gas-phase reaction PMe2(hmds) → PMe2 + hmds, hmds: bis(trimethylsilyl)amido / ωB97M-V//PBE0-D3(BJ) (remark: not checked against measurements) / bond dissociation enthalpy, ΔH_298 345.7 kJ/mol / reaction Gibbs free energy at 298 K and 1 bar 281 kJ/mol / reaction Gibbs free energy at 500 K and 1 bar 236 kJ/mol / reaction Gibbs free energy at 700 K and 1 bar 193 kJ/mol
the gas-phase reaction Os(PF3)4 → Os(PF3)3 + PF3 / CCSD(T)//PBE0-D3(BJ) (remark: a ground state's spin is unsure) / bond dissociation enthalpy, ΔH_298 213.6 kJ/mol
gas-phase reaction Nb(SiH3)Cl4 → NbCl4 + SiH3 / PBE0-D3(BJ) (remark: not checked against measurements) / bond dissociation enthalpy, ΔH_298 136.4 kJ/mol / entropy of reaction at 298 K and 1 bar 159 J/(mol K)
gas-phase reaction Ir(iPr-amd)(C2H4)2 → Ir(iPr-amd)(C2H4) + C2H4, iPr-amd: N,N'-diisopropylacetamidinato / ωB97M-V//PBE0-D3(BJ) (remark: not checked against measurements) / bond dissociation enthalpy, ΔH_298 192.3 kJ/mol / reaction Gibbs free energy at 298 K and 1 bar 133 kJ/mol / reaction Gibbs free energy at 500 K and 1 bar 95 kJ/mol / reaction Gibbs free energy at 700 K and 1 bar 57 kJ/mol
the gas-phase reaction ZnCl(NMe2) → Zn(NMe2) + Cl / ωB97M(2)//PBE0-D3(BJ) / bond dissociation enthalpy, ΔH_298 446.9 kJ/mol
the gas-phase reaction Ti(NMe2)4(OMe2) → Ti(NMe2)4 + Me2O / r2SCAN-D4//PBE0-D3(BJ) (remark: not checked against measurements; a ligand is only loosely held) / bond dissociation enthalpy, ΔH_298 12.6 kJ/mol
gas-phase reaction MoF4Cl → MoF3Cl + F / r2SCAN-D4//PBE0-D3(BJ) / bond dissociation enthalpy, ΔH_298 408.4 kJ/mol
gas-phase reaction W(CO)5(PMe3) → W(CO)5 + PMe3 / ωB97M(2)//PBE0-D3(BJ) (remark: this method missed its lab check) / bond dissociation enthalpy, ΔH_298 231.8 kJ/mol
gas-phase reaction AgEt → Ag + Et / PBE0-D3(BJ) / bond dissociation enthalpy, ΔH_298 149.7 kJ/mol / entropy of reaction at 298 K and 1 bar 132 J/(mol K)
gas-phase reaction WOF4 → WF4 + O / CCSD(T)//PBE0-D3(BJ) (remark: not checked against measurements) / bond dissociation enthalpy, ΔH_298 689.8 kJ/mol
gas-phase reaction Ir(CO)3(NO) → Ir(CO)3 + NO / PBE0-D3(BJ) (remark: not checked against measurements) / bond dissociation enthalpy, ΔH_298 184.6 kJ/mol / entropy of reaction at 298 K and 1 bar 178 J/(mol K)
gas-phase reaction Cu(nacnac)2 → Cu(nacnac) + nacnac, nacnac: N,N'-dimethyl-2,4-pentanediiminato / PBE0-D3(BJ) (remark: not checked against measurements) / bond dissociation enthalpy, ΔH_298 261.0 kJ/mol / entropy of reaction at 298 K and 1 bar 230 J/(mol K)
gas-phase reaction Hf(NCO)(NMe2)3 → Hf(NMe2)3 + NCO / ωB97M(2)//PBE0-D3(BJ) (remark: not checked against measurements) / bond dissociation enthalpy, ΔH_298 556.6 kJ/mol
gas-phase reaction Si(NMe2)3(Me-amd) → Si(NMe2)2(Me-amd) + NMe2, Me-amd: N,N'-dimethylacetamidinato / PBE0-D3(BJ) (remark: not checked against measurements) / bond dissociation enthalpy, ΔH_298 335.9 kJ/mol / entropy of reaction at 298 K and 1 bar 210 J/(mol K)
gas-phase reaction La(NMe2)3 → La(NMe2)2 + NMe2 / PBE0-D3(BJ) (remark: not checked against measurements) / bond dissociation enthalpy, ΔH_298 318.7 kJ/mol / entropy of reaction at 298 K and 1 bar 185 J/(mol K)
gas-phase reaction Ti(NCO)4 → Ti(NCO)3 + NCO / CCSD(T)//PBE0-D3(BJ) (remark: not checked against measurements) / bond dissociation enthalpy, ΔH_298 407.3 kJ/mol
gas-phase reaction BH3(OMe2) → BH3 + Me2O / CCSD(T)//PBE0-D3(BJ) / bond dissociation enthalpy, ΔH_298 80.6 kJ/mol
gas-phase reaction WOCl4(SMe2) → WOCl4 + Me2S / ωB97M-V//PBE0-D3(BJ) (remark: this method missed its lab check) / bond dissociation enthalpy, ΔH_298 70.7 kJ/mol / reaction Gibbs free energy at 298 K and 1 bar 23 kJ/mol / reaction Gibbs free energy at 500 K and 1 bar -11 kJ/mol / reaction Gibbs free energy at 700 K and 1 bar -43 kJ/mol
gas-phase reaction InF3(PH3) → InF3 + PH3 / ωB97M-V//PBE0-D3(BJ) (remark: this method missed its lab check) / bond dissociation enthalpy, ΔH_298 80.4 kJ/mol / reaction Gibbs free energy at 298 K and 1 bar 43 kJ/mol / reaction Gibbs free energy at 500 K and 1 bar 15 kJ/mol / reaction Gibbs free energy at 700 K and 1 bar -12 kJ/mol
gas-phase reaction Hf(GeH3)(NMe2)3 → Hf(NMe2)3 + GeH3 / r2SCAN-D4//PBE0-D3(BJ) (remark: not checked against measurements) / bond dissociation enthalpy, ΔH_298 286.5 kJ/mol
gas-phase reaction YCp2(NEtMe) → YCp2 + NEtMe / ωB97M-V//PBE0-D3(BJ) (remark: not checked against measurements) / bond dissociation enthalpy, ΔH_298 355.7 kJ/mol / reaction Gibbs free energy at 298 K and 1 bar 295 kJ/mol / reaction Gibbs free energy at 500 K and 1 bar 252 kJ/mol / reaction Gibbs free energy at 700 K and 1 bar 211 kJ/mol
the gas-phase reaction Ti(NMe2)4(NHMe2) → Ti(NMe2)4 + HNMe2 / ωB97M-V//PBE0-D3(BJ) (remark: not checked against measurements; a ligand is only loosely held) / bond dissociation enthalpy, ΔH_298 21.9 kJ/mol / reaction Gibbs free energy at 298 K and 1 bar -24 kJ/mol / reaction Gibbs free energy at 500 K and 1 bar -59 kJ/mol / reaction Gibbs free energy at 700 K and 1 bar -92 kJ/mol
gas-phase reaction AlEt2 → AlEt + Et / ωB97M-V//PBE0-D3(BJ) (remark: not checked against measurements) / bond dissociation enthalpy, ΔH_298 155.1 kJ/mol / reaction Gibbs free energy at 298 K and 1 bar 103 kJ/mol / reaction Gibbs free energy at 500 K and 1 bar 66 kJ/mol / reaction Gibbs free energy at 700 K and 1 bar 29 kJ/mol
gas-phase reaction Re(SiH3)(CO)5 → Re(CO)5 + SiH3 / CCSD(T)//PBE0-D3(BJ) (remark: not checked against measurements) / bond dissociation enthalpy, ΔH_298 291.6 kJ/mol
the gas-phase reaction MoCl3(NMe2)2 → MoCl3(NMe2) + NMe2 / PBE0-D3(BJ) (remark: not checked against measurements) / bond dissociation enthalpy, ΔH_298 181.5 kJ/mol / entropy of reaction at 298 K and 1 bar 192 J/(mol K)
gas-phase reaction Ge(dmp)2 → Ge(dmp) + dmp, dmp: 3-dimethylaminopropyl / ωB97M(2)//PBE0-D3(BJ) (remark: not checked against measurements) / bond dissociation enthalpy, ΔH_298 286.4 kJ/mol
gas-phase reaction PbBr → Pb + Br / PBE0-D3(BJ) (remark: spin-orbit coupling is treated only roughly) / bond dissociation enthalpy, ΔH_298 266.1 kJ/mol / entropy of reaction at 298 K and 1 bar 78 J/(mol K)
the gas-phase reaction Cr(triaz)3 → Cr(triaz)2 + triaz, triaz: 1,3-diisopropyltriazenido / PBE0-D3(BJ) (remark: not checked against measurements) / bond dissociation enthalpy, ΔH_298 255.9 kJ/mol / entropy of reaction at 298 K and 1 bar 248 J/(mol K)
gas-phase reaction BiMe2(NMe2) → BiMe2 + NMe2 / ωB97M(2)//PBE0-D3(BJ) (remark: not checked against measurements) / bond dissociation enthalpy, ΔH_298 189.0 kJ/mol
gas-phase reaction AlH2(NiPr2) → AlH2 + NiPr2 / r2SCAN-D4//PBE0-D3(BJ) (remark: not checked against measurements) / bond dissociation enthalpy, ΔH_298 360.4 kJ/mol
the gas-phase reaction TaF4(OEt) → TaF3(OEt) + F / ωB97M-V//PBE0-D3(BJ) / bond dissociation enthalpy, ΔH_298 580.7 kJ/mol / reaction Gibbs free energy at 298 K and 1 bar 540 kJ/mol / reaction Gibbs free energy at 500 K and 1 bar 511 kJ/mol / reaction Gibbs free energy at 700 K and 1 bar 482 kJ/mol
gas-phase reaction Li(OMe) → Li + OMe / r2SCAN-D4//PBE0-D3(BJ) (remark: not checked against measurements) / bond dissociation enthalpy, ΔH_298 347.2 kJ/mol